{"compound": "tetragonal K2HF", "space_group": "No. 123", "method": "hybrid DFT (HSE06)", "calculated widest gap near the Fermi level [eV]": 5.150, "calculated gap between filled and empty levels [eV]": 5.150}
{"compound": "(11-20)-oriented hexagonal AlRuTi4N2 surface", "space_group": "No. 187", "system": "7.3 Å film", "method": "hybrid DFT (HSE06)", "density of states within about 0.2 eV of the Fermi level [states/eV per atom]": 0.437}
{"compound": "(100)-oriented tetragonal Pd2SrSb2 surface", "space_group": "No. 129", "system": "11.6 Å film", "method": "optB88-vdW", "remark": "doubtful: it includes the strain energy of another functional's geometry", "surface energy [J/m²]": 0.72}
{"compound": "(11-20)-oriented rhombohedral MgB surface", "space_group": "No. 166", "system": "6.2 Å film", "method": "DFT (PBEsol)", "work function [eV]": 4.11}
{"compound": "orthorhombic SnGeCSi5", "space_group": "No. 16", "method": "DFT (LDA)", "density of states within about 0.4 eV of the Fermi level [states/eV per atom]": 0.213}
{"compound": "tetragonal In5AsSb4", "space_group": "No. 82", "method": "HISS+SOC", "calculated smallest direct gap [eV]": 0.296}
{"compound": "(010)-oriented orthorhombic MoTiHf2N2 surface", "space_group": "No. 38", "system": "11.2 Å film", "method": "r2SCAN+D3(BJ)-ATM+SOC", "surface energy [J/m²]": 2.87}
{"compound": "TaMo5", "space_group": "C2/m", "method": "DFT (r2SCAN)", "density of states within about 0.4 eV of the Fermi level [states/eV per atom]": 0.510, "shear modulus (Hill average) [GPa]": 119.9, "Young's modulus (Hill average) [GPa]": 312.2, "Poisson's ratio (Hill average)": 0.302, "longitudinal speed of sound in a polycrystal [km/s]": 6.075, "transverse speed of sound in a polycrystal [km/s]": 3.235}
{"compound": "Cs2PdH4", "space_group": "P42/mnm", "system": "(100) surface, 9.2 Å film", "method": "DFT (r2SCAN)", "calculated smallest direct gap [eV]": 3.112}
{"compound": "monoclinic Au3TlO6", "space_group": "No. 12", "system": "atomically thin sheet, 2 layers", "method": "DFT (LDA)", "ionization potential [eV]": 6.77}
{"compound": "In3Ge", "space_group": "I4/mmm", "method": "DFT (PBEsol)", "density of states within about 0.4 eV of the Fermi level [states/eV per atom]": 0.432}
{"compound": "RhAsS", "space_group": "P213", "system": "(001) surface, 14.4 Å film", "method": "hybrid DFT (HSE06)", "surface energy [J/m²]": 1.24}
{"compound": "alpha-Nb2C", "space_group": "No. 62", "system": "Si substitutional on C, 1 in 8", "method": "hybrid DFT (HSE06)", "density of states within about 0.4 eV of the Fermi level [states/eV per atom]": 0.281}
{"compound": "monoclinic GaIn4As3N2", "space_group": "No. 12", "method": "PET-MAD-S 1.6 (machine-learned potential)", "remark": "doubtful: the cell and its end members may not have kept one structure", "energy of mixing from In4GaN5 and In4GaAs5 in the I4/m structure [meV/atom]": 191.7}
{"compound": "(110)-oriented tetragonal AuPt3 surface", "space_group": "No. 123", "system": "5.9 Å film", "method": "vdW-DF3-opt1", "density of states within about 0.2 eV of the Fermi level [states/eV per atom]": 1.493}
{"compound": "rhombohedral Ni4BaO8", "space_group": "No. 166", "system": "S substitutional on Ni (site 1 of 2), 1 in 8", "method": "hybrid DFT (HSE06)", "remark": "doubtful: the run may have ended in a false, metastable or unconverged electronic or spin state", "density of states within about 0.4 eV of the Fermi level [states/eV per atom]": 0.152, "spin polarisation near the Fermi level [%]": -2.55, "net spin moment of the cell [μB]": 5.891}